Computed values

crystal  symmetry  case  method  remark  result
TiSi  Pnma  Sb on Si's site, rich limits set by the pure elements or spontaneous vacancies, ignoring other compounds  r2SCAN  not checked against measurements  solution energy of Sb under Ti-rich conditions, relative to bulk Sb 0.35 eV; solution energy of Sb under Si-rich conditions, relative to bulk Sb 1.96 eV
B atom inserted into amorphous Ni₅₅W₄₅  -  largest-void insertion with ionic relaxation, mean of the per-site values  PBEsol on r2SCAN geometries  not checked against measurements; a learned potential made the glass  solution energy relative to bulk B -1.28 eV; E_sol at the TS of the minimum-barrier hop (vs. bulk B) 0.08 eV
Ti2CN  I41/amd  Nb on Ti's site, an ordered alloy  RPBE on r2SCAN geometries  not checked against measurements  heat of solution of niobium (references: bulk Nb and bulk Ti) 0.94 eV
single Ir impurity atom in low-density glassy SiO₂  -  charge state +1, EF at midgap, averaged over the lowest-energy site of each cell  r2SCAN  not checked against measurements; the glass is a bond-switching model  solution energy relative to bulk Ir 5.83 eV; solution energy relative to an isolated Ir atom -1.27 eV
W₂C (tungsten semicarbide)  P3̄1m  Pd interstitial defect (Pdᵢ)  optB86b-vdW on r2SCAN geometries  not checked against measurements  solution energy of Pd relative to bulk Pd 3.99 eV
CoSi₂ (cobalt disilicide)  Fm3̄m  B interstitial defect (Bᵢ), most stable site, B takes a site of Co and pushes that atom out, B next to 8 Si, host Co displaced off the lattice sites, B taken from α-rhombohedral B  r2SCAN  not checked against measurements; the lowest interstitial has a host atom off its site, which may take a high barrier to reach; in the undisturbed crystal it would dissolve less, bind to vacancies much more strongly and perhaps move faster  heat of solution without zero-point correction 0.78 eV
Ti₅Si₃ (pentatitanium trisilicide)  P6₃/mcm  substitutional Rh impurity at the Si site (RhSi), chemical potentials bounded by the elemental phases or spontaneous vacancy formation, competing compounds not considered  optB86b-vdW on r2SCAN geometries  not checked against measurements  solution energy of Rh under Ti-rich conditions, relative to bulk Rh -0.89 eV; solution energy of Rh under Si-rich conditions, relative to bulk Rh 1.17 eV
HfN (hafnium mononitride)  Fm3̄m  He interstitial defect (Heᵢ), lowest-energy site, He coordinated by 4 N and 4 Hf, relative to He gas  RPBE on rescaled r2SCAN geometries  not checked against measurements  heat of solution without zero-point correction 4.48 eV; solution energy including r2SCAN zero-point energy 4.62 eV
OsAl  Pm3̄m  Ar bound to the Os vacancy, 8 Al and 6 Os around Ar, counting the energy to form the vacancy, Ar dissolved from its own gas, removed Os placed in a pure Os reservoir  r2SCAN  not checked against measurements  heat of solution without zero-point correction 7.51 eV; dissolution energy including zero-point vibrational energy 7.54 eV
Ni₃Si (trinickel silicide)  Pm3̄m  He bound to the Si vacancy, He coordinated by 12 Ni, vacancy formation energy included, He referenced to He gas and removed Si to elemental Si  RPBE on rescaled r2SCAN geometries  not checked against measurements  heat of solution without zero-point correction 5.02 eV; solution energy including r2SCAN zero-point energy 5.09 eV
Mo3Si  Pm-3n  Mn on Si's site  RPBE on r2SCAN geometries  not checked against measurements  heat of solution of manganese (references: bulk Mn and bulk Si) 1.40 eV
NbAl3  I4/mmm  Sc on Nb's site, rich limits set by the pure elements or spontaneous vacancies, ignoring other compounds  optB86b-vdW on r2SCAN geometries  not checked against measurements  solution energy of Sc under Nb-rich conditions, relative to bulk Sc 0.40 eV; solution energy of Sc under Al-rich conditions, relative to bulk Sc -1.28 eV